With r²SCAN, we obtain for Ge3PdSr (I4mm, tetragonal) an unscreened Drude plasma frequency ħω_p of 5.26 eV, a minimum unscreened ħω_p over polarizations of 4.13 eV, an energy of the lowest plasmon mode of 14.10 eV, a −ε′/ε″ (633 nm) of 0.05, a solar absorptance at zero transmittance of 41 % and a light transmittance τ_v of a 10 nm layer of 31 %.

Calculations on TiTaVO6 (P42nm) with HSE yield a calculated direct band gap of 2.71 eV and a calculated band gap including spin-orbit coupling of 2.67 eV.